compound, symmetry, case, functional, remark, electronic density of states near the Fermi level (within about 0.2 eV) [states/eV per atom], spin polarization P close to the Fermi level [%]
Cs2 I6 Na1 V1, "P-3m1, no. 164", shear strain of +1.5% between the [1-100] and [0001] directions, DFT-r2SCAN, "doubtful: the run may have ended in a false, metastable or unconverged electronic or spin state", 0.545, 99.96